Calculations on Mg2Ca2As2IBr [Pmm2, #25] (1/1 superlattice) with GGA-PBEsol yield an electron effective mass of 0.20 m_e.

Calculations on Sr2Ba2TeSe3 [P4mm, #99] (2/2 superlattice) with GGA-PBE yield an electron effective mass of 0.40 m_e.

With AM05, we obtain for rock-salt SrSe [Fm-3m] an electron effective mass of 0.38 m_e.

Calculations on AlInP2 [P-4m2, #115] with r2SCAN meta-GGA yield an electron effective mass of 0.32 m_e.

Calculations on BiNaSe2 [P3m1, #156] with r2SCAN meta-GGA (remark: doubtful) yield an electron effective mass of 0.53 m_e.

Calculations on GaAlY4N6 [P-3m1, #164] (1/1 superlattice) with GGA-PBE yield an electron effective mass of 0.31 m_e.

With GLLB-SC, we obtain for zinc-blende AlP [F-43m] an electron effective mass of 0.34 m_e.

With DFT-LDA, we obtain for GaScO3 [P63/mmc, #194] an electron effective mass of 0.39 m_e.

With DFT-LDA, we obtain for Mg2RbAgF6 [P4/mmm] (1 + 1 superlattice) an electron effective mass of 0.61 m_e.

With DFT-LDA, we obtain for CaBrCl [P2/m, #10] (1/1 superlattice) an electron effective mass of 0.63 m_e.

Calculations on Li2TaNbO6 [R3] (2 + 2 superlattice) with GGA-PBE (remark: doubtful) yield an electron effective mass of 1.26 m_e.

With PBE+D3(BJ), we obtain for Sb2SSeI2 [Pmn21] an electron effective mass of 0.33 m_e.

Calculations on W4SeTe7 [Pm, #6] with GLLB-SC (remark: doubtful) yield an electron effective mass of 0.50 m_e.

With GGA-PBE, we obtain for HfPbN2 [Ima2, #46] an electron effective mass of 0.41 m_e.

Calculations on ZnCdSeTe [P-4m2] (2 + 2 superlattice) with GGA-PBEsol yield an electron effective mass of 0.06 m_e.

With GGA-PBEsol, we obtain for Ca4AsPO [I4mm, #107] (3/3 superlattice) an electron effective mass of 0.28 m_e.